FeRh2Al3 in P4/mmm, (110)-oriented surface, 4.1 Å film by HISS → E_vac − EF 4.67 eV
CsH2N, (110)-oriented film, about 10 Å thick (on the ordered crystal's own axes), with Li for the outermost H by HSE12 → electron affinity 0.97 eV
AgCu2Al2 in P4/mbm by DFT (r2SCAN) → lattice parameter a 7.178 Å, c 2.748 Å
Na3VBr6 in C2, (100)-oriented surface, 10.1 Å film by DFT-PBEsol (remark: doubtful: the cells may differ in a second way, such as a distortion that only some of them made, so their differences needn't come from the stated change) → E_vac − EF 5.23 eV
Pd8Zn2Se in P4/mmm by hybrid DFT (HSE06) → mean density of states in a window of roughly ±0.4 eV centred on EF 0.408 states/eV per atom
PrPd2Si2 in I4/mmm, (100) surface, 4.1 Å film by GAM (remark: not the ground state) → magnetic moment 0.52 μ_B/atom
Pd5SnSe2 in I4/mmm by rev-vdW-DF2 → mean density of states in a window of roughly ±0.4 eV centred on EF 0.456 states/eV per atom
fcc rhodium metal, substitutional Sc, 1 in 27 by DFT (r2SCAN) → lattice parameter a 3.813 Å, ⟨dNN⟩ (dopant site, 12-fold coordination) 2.695 Å, lattice volume change on a per-atom basis 1.082 %